formula	space group	case	functional	remark	result
IrLaSr	No. 156	Y incorporated on the La sublattice, sublattice concentration 1/9	HSE06	-	ΔE_sub 0.25 eV
Al2Ga3InP6	No. 25	-	GFN1-xTB (tight binding)	-	B_0 72 GPa
CrW(001) surface	No. 74	film thickness 4.3 Å	r2SCAN	-	surface energy σ 3.26 J/m^2
CdGeO3(001) surface	No. 15	film thickness 7.9 Å	N12-SX	doubtful: it includes the strain energy of another functional's geometry	surface energy σ 1.07 J/m^2
ZrTi2Sn2S10	-	sheet	LDA	-	electron affinity (EA) 5.95 eV
Fe2Pt2PdNi	Cm	-	r2SCAN	-	E_form -0.25 eV per atom
Mg4YCu2	R-3m	(10-11) surface, 4.1 Å film	r2SCAN+SOC	-	electron work function 3.48 eV
L12 FeNi3	-	Ca incorporated on the Fe sublattice, sublattice concentration 1/8	r2SCAN	-	mean density of states in a window of roughly ±0.4 eV centred on E_F 0.562 states/eV per atom; spin polarization near the Fermi level -53.07 %; total magnetization of the cell 37.45 μB; maximum local spin moment 3.177 μB
CoCu4Ni3	No. 160	-	MACE-MPA-0 (machine-learned potential)	-	volume per atom 11.4 Å³/atom
AuBiIn(11-20) surface	No. 186	film thickness 4.5 Å	PBEsol	-	average distance from each atom to its closest neighbor 2.711 Å; film thickness t from the outermost nuclear positions 2.777 Å; minimum distance between any two atoms 2.687 Å
MgTa4Rh5	P4/mmm	-	MS-PBEl	doubtful: it includes the strain energy of another functional's geometry	E_form -0.51 eV per atom
HfN5Y4(110) surface	No. 87	film thickness 16.0 Å	HSE06	-	electron work function 1.89 eV
Ag9AlZn2	No. 123	-	r2SCAN+D3(BJ)-ATM	-	mean density of states in a window of roughly ±0.4 eV centred on E_F 0.273 states/eV per atom
CsI3Ni(10-10) surface	No. 194	film thickness 6.8 Å	HSEsol	not the ground state	maximum local spin moment 1.549 μB
S2Zr	-	slab cut parallel to the (001) plane, with a thickness of about 13 Å	PBEsol	-	calculated direct gap E_g,dir 0.402 eV
AgAuIn2Pd	No. 156	-	PBEsol	-	mean density of states in a window of roughly ±0.4 eV centred on E_F 0.378 states/eV per atom
HfS2	No. 227	-	HSE06	-	calculated direct gap E_g,dir 1.450 eV
CoNi2Zn(100) surface	No. 139	film thickness 5.3 Å	HSE06	doubtful: the cells may be in different spin or electronic states, so their differences needn't come from the stated change	mean density of states in a window of roughly ±0.2 eV centred on E_F 0.208 states/eV per atom; spin polarization near the Fermi level -4.35 %; maximum local spin moment 2.066 μB
Al4CoCuNi2	No. 166	neutral Cu vacancy, 32-atom simulation cell, with respect to the elemental phases	r2SCAN+rVV10	-	defect formation energy 0.19 eV
Al3CoPd2	No. 123	-	r2SCAN	-	length of lattice vector a 2.930 Å; unit-cell edge length c 9.293 Å
Ni4P2Ta(001) surface	No. 136	film thickness 8.7 Å	PBEsol	-	mean density of states in a window of roughly ±0.2 eV centred on E_F 0.735 states/eV per atom
Hf3S7Se3Sn2	No. 156	P incorporated on the Se sublattice (site 3 of 3), sublattice concentration 1/9	SevenNet-l3i5 (machine-learned potential)	doubtful: it includes the strain energy of another functional's geometry	ΔE_sub 1.25 eV
TaMo3S4Te4	Pm	neutral Mo-on-Te antisite (site 2 of 4), 24-atom cell, from the pure elements	r2SCAN	doubtful: it includes the strain energy of another functional's geometry	defect formation energy 3.48 eV
Sb3Y5	No. 193	neutral Y vacancy (15-fold site), calculated in a cell of 32 atoms	HSE06	-	mean density of states in a window of roughly ±0.4 eV centred on E_F 0.632 states/eV per atom